Simulation summary

Task: estimate the DFT-HSE06 result for AgAu2Cu2Zn2 in No. 12.
Answer: enthalpy of formation -0.12 eV/atom

Q: What does SevenNet-l3i5+D3(BJ) (machine-learned potential) give for FNSr2 in No. 227?
A: The enthalpy of formation is -2.02 eV/atom.

Task: estimate the DFT-r2SCAN result for Co4Cu in No. 87 (remark: doubtful: it includes the strain energy of another functional's geometry).
Answer: enthalpy of formation 0.07 eV/atom

Q: What does MACE-MPA-0 (machine-learned potential) give for Mo4Ti3 in No. 139?
A: The enthalpy of formation is -0.10 eV/atom.

Task: estimate the BEEF-vdW result for Mo2Se2TaTe4 in No. 156.
Answer: enthalpy of formation -0.41 eV/atom

Task: estimate the DFT-HSE06 result for ScMnC2 in P4/nmm (remark: doubtful).
Answer: enthalpy of formation -0.08 eV/atom

Task: estimate the PET-MAD-S 1.6 (machine-learned potential) result for Pd3S3Se2Te in No. 156 (remark: doubtful: it includes the strain energy of another functional's geometry).
Answer: enthalpy of formation -0.27 eV/atom

Task: estimate the AM05 result for Ge2Si in P-62m (remark: doubtful: it includes the strain energy of another functional's geometry).
Answer: enthalpy of formation 0.31 eV/atom

Q: What does DFT-PBEsol give for OTe5Y4 in No. 12?
A: The enthalpy of formation is -1.46 eV/atom.

Task: estimate the WC result for Ca2CdH6 in No. 139.
Answer: enthalpy of formation -0.38 eV/atom

Q: What does DFT-r2SCAN give for CaInSn4 in Immm?
A: The enthalpy of formation is -0.21 eV/atom.

Q: What does optPBE-vdW give for Co6FePt in No. 65?
A: The enthalpy of formation is 0.00 eV/atom.